Computed values

According to r2SCAN+D3(BJ), Ga2Se2S (Cm, No. 8) (-3% biaxial strain in the (100) plane) (remark: without LO-TO splitting) has a highest zone-center phonon frequency of 364 cm⁻¹. According to HSE06, HgAg2GeSe3Te (Cm, No. 8) (at 1 GPa) has a theoretical band gap of 0.48 eV. At the PBEsol level, GaIn2NAs2 (Imm2, No. 44) shows a volume of 21.3 Å³ per atom. At the v2-sregTM level, ZnRuBa2O6 (Fm-3m, No. 225) (+2% uniaxial strain along [111], other dimensions held) (remark: not the ground state) shows a density of states within about 0.2 eV of the Fermi level of 0.506 states/eV per atom, a spin polarisation near the Fermi level of 99.79 % and a largest spin moment on one atom of 1.291 μB. According to r2SCAN, Cu4ScMg (F-43m, No. 216) (+2% uniaxial strain along [111], other dimensions held) has a theoretical band gap of 0.00 eV. According to MACE-MPA-0 (machine-learned potential), RhKO2 (P-3m1, No. 164) (remark: without LO-TO splitting) has a highest zone-center phonon frequency of 432 cm⁻¹. According to PET-OMAD-S (machine-learned potential), ordered PbZnSe1.5Te0.5 (Pm, No. 6) (remark: without LO-TO splitting) has a highest zone-center phonon frequency of 209 cm⁻¹. At the r2SCAN level, SrAuAs (P-6m2) (remark: without LO-TO splitting) shows a highest zone-center phonon frequency of 160 cm⁻¹. According to LDA, ordered Ca2NBr0.5I0.5 (R-3m, No. 166) has a mean electron effective mass of 0.51 electron masses. At the HSE12s level, VBaN3 (Cmcm, No. 63) shows a volume of 15.3 Å³ per atom. At the r2SCAN level, BiBa4SbO8 (Cmmm, No. 65) shows a formation energy of -2.41 eV per atom. At the r2SCAN level, GaCuBa (P-6m2, No. 187) (on the lattice of BaPdGa) shows a density of states within about 0.2 eV of the Fermi level of 1.025 states/eV per atom, a mean Fermi velocity of 3.438 10⁵ m/s, a Drude plasma energy (along c) of 3.838 eV, a resistivity times mean free path, ρλ (mean over directions) of 13.79 10⁻¹⁶ Ω m², a resistivity times mean free path, ρλ (in the basal plane) of 15.88 10⁻¹⁶ Ω m² and a resistivity times mean free path, ρλ (along c) of 10.91 10⁻¹⁶ Ω m².